First-principles data

orthorhombic AgGaO2(320) slab (Pna2_1, no. 33); r2SCAN (remark: may be polar); surface energy 1.03 J/m^2
hexagonal TaMoN2(10-11) slab (P-6m2, no. 187); r2SCAN; surface energy 2.12 J/m^2
L12 Ag3Au(110) slab (Pm-3m, no. 221); r2SCAN; surface energy 1.07 J/m^2
orthorhombic La2TiO5(110) slab (Pnma, no. 62); r2SCAN; surface energy 0.79 J/m^2
triclinic Cs24Sn7As2Te23(11-1) slab (P1, no. 1); r2SCAN; surface energy 0.18 J/m^2
RbNbO2 (P63/mmc), (0001) surface; r2SCAN (remark: may be polar); surface energy 1.93 J/m^2
rhombohedral Li12Ge2S5(0001) slab (R-3m, no. 166); r2SCAN; surface energy 0.39 J/m^2
triclinic Li3Al5Te8(102) slab (P1, no. 1); r2SCAN+rVV10 (remark: may be polar); surface energy 0.49 J/m^2
trigonal K3Sc3Te2Se4(01-14) slab (P-3m1, no. 164); r2SCAN+rVV10; surface energy 0.42 J/m^2
monoclinic MoTeO6(101) slab (P2_1, no. 4); r2SCAN+U; surface energy 0.90 J/m^2
cubic ThCu4Cd(100) slab (F-43m, no. 216); r2SCAN; surface energy 1.59 J/m^2
Sc7WN9 (P312), (2-1-12) surface; r2SCAN; surface energy 1.17 J/m^2
hexagonal Zr2CuN(11-20) slab (P6_3/mmc, no. 194); r2SCAN; surface energy 1.54 J/m^2
chalcopyrite MgSiAs2(116) slab; r2SCAN+rVV10; surface energy 0.97 J/m^2
C15b HfNi5(210) slab; r2SCAN; surface energy 2.56 J/m^2
monoclinic ZnBeSnGeN4(210) slab (Pc, no. 7); r2SCAN (remark: may be polar); surface energy 1.80 J/m^2
NiV3O6 (R3), (10-17) surface; r2SCAN; surface energy 1.31 J/m^2
orthorhombic CuMnS2(110) slab (Pna2_1, no. 33); r2SCAN; surface energy 0.48 J/m^2
hexagonal KLa2Te3(0001) slab (P6_3/mmc, no. 194); r2SCAN+rVV10; surface energy 0.47 J/m^2
trigonal NaSnTe(0001) slab (P-3m1, no. 164); r2SCAN+rVV10; surface energy 0.17 J/m^2
triclinic Cu3O2(O2) (P-1, no. 2), (021) surface plane; r2SCAN+U+rVV10; surface energy 1.17 J/m^2
monoclinic AgHgCdTe3(001) slab (C2/m, no. 12); r2SCAN+rVV10; surface energy 0.25 J/m^2
tetragonal BaSrCaH4Cl2(103) slab (I4mm, no. 107); r2SCAN; surface energy 0.42 J/m^2
ZnTa2S6 (P-31m), (21-30) surface; r2SCAN+D4; surface energy 0.53 J/m^2
hexagonal TbMgPd(20-21) slab (P-62m, no. 189); r2SCAN; surface energy 1.12 J/m^2
orthorhombic HgCd2Te2Se(010) slab (Cmc2_1, no. 36); r2SCAN+rVV10; surface energy 0.30 J/m^2
orthorhombic BaLa2BC2O(001) slab (Cmcm, no. 63); r2SCAN; surface energy 0.51 J/m^2
rhombohedral Ba2Mg2Pd3Ag12(11-20) slab (R-3m, no. 166); r2SCAN; surface energy 0.92 J/m^2
trigonal BiSe2(01-11) slab (P-3m1, no. 164); r2SCAN+rVV10; surface energy 0.27 J/m^2
monoclinic Cs2Bi6O3S6Cl2(100) slab (C2/m, no. 12); r2SCAN; surface energy 0.07 J/m^2
tetragonal ScGa3Al2(112) slab (P4/mmm, no. 123); r2SCAN (remark: perhaps lowered by a distortion); surface energy 0.89 J/m^2
monoclinic Mo3Ni20B6(20-1) slab (C2/m, no. 12), no spin; r2SCAN; surface energy 2.50 J/m^2